| Formula | Method | Remark | Result | experimental value |
|---|---|---|---|---|
| cubic CdSe(110) contacted by fcc Cu(110) | r2SCAN+rVV10 with HSE06 band edges | this method failed a lab check: a barrier's change between two metals on one substrate | electron barrier -0.182 eV; hole barrier 1.57 eV | Cu on CdSe: Schottky barrier for electrons = 0.33 eV (300 K) |
| Rh(001) on bixbyite-structured Y2O3(110) | r2SCAN+rVV10 with HSE06 band edges | - | electron barrier 2.59 eV | - |
| cubic Cu3VS4(110) contacted by cubic HfRu(110) | r2SCAN+rVV10 with HSE06 band edges | this method failed a lab check: a barrier's change between two metals on one substrate | electron barrier 0.940 eV; hole barrier 1.06 eV | - |
| cubic BaSe(100) contacted by hexagonal AuSn(10-11) | r2SCAN+rVV10 with HSE06 band edges | this method failed a lab check: a barrier's change between two metals on one substrate | electron barrier 0.980 eV; hole barrier 1.69 eV | - |
| cubic BeS(111)B contacted by orthorhombic PtSi(100) | r2SCAN+rVV10 with HSE06 band edges | this method failed a lab check: a barrier's change between two metals on one substrate | electron barrier 1.81 eV; hole barrier 2.27 eV | - |
| WSi2 on CdTe(001) | r2SCAN with HSE06 band edges | this method failed a lab check: a barrier's change between two contacts on one III–V crystal; this method failed a lab check: a barrier's change between two nitrides or other such compounds on Si or Ge | electron barrier 0.287 eV; hole barrier 0.956 eV | - |
| cubic BP(110) contacted by orthorhombic Nb3B4(001) | r2SCAN+rVV10 with HSE06 band edges | this method failed a lab check: a barrier's change between two metals on one substrate | electron barrier 1.38 eV; hole barrier 0.567 eV | - |
| monoclinic Bi2In4S9(101) contacted by 3C-Ag(110), coincidence cell 4 | r2SCAN+rVV10 with HSE06 band edges | this method failed a lab check: a barrier's change between two metals on one substrate | electron barrier 0.434 eV; hole barrier 1.87 eV | - |
| tetragonal Cu2WS4(001) contacted by cubic LaS(100) | r2SCAN+rVV10 with HSE06 band edges | this method failed a lab check: a barrier's change between two metals on one substrate | electron barrier 0.374 eV; hole barrier 1.93 eV | - |
| layered perovskite Ca3Ti2O7(100) contacted by TiAl3-type NbGa3(001) | r2SCAN+rVV10 with HSE06 band edges | this method failed a lab check: a barrier's change between two metals on one substrate | electron barrier 0.453 eV; hole barrier 3.58 eV | - |
| tetragonal Ba2SnO4(001) contacted by hexagonal Tb(10-10) | r2SCAN+rVV10 with HSE06 band edges | this method failed a lab check: a barrier's change between two metals on one substrate; 4f levels left out | electron barrier 0.155 eV; hole barrier 4.27 eV | - |
| hexagonal Sr3GaN3(0001) contacted by fcc Cu(111) | r2SCAN+rVV10 with HSE06 band edges | this method failed a lab check: a barrier's change between two metals on one substrate | electron barrier -0.251 eV; hole barrier 1.67 eV | - |